Compound & Space group & Case & Theory & Remark & Result \\
\hline
BC5Li & Amm2 & (010)-oriented surface, 7.6-Å-thick slab & PBEsol & doubtful: it includes the strain energy of another functional's geometry & E_surf 3.38 J/m² \\
CZr & - & slab model of the (001) surface, ≈9 Å thick, Zr → Ti substitution at the outermost Zr sites & PBE & - & N(E) within ~0.2 eV of EF 0.152 states/eV per atom \\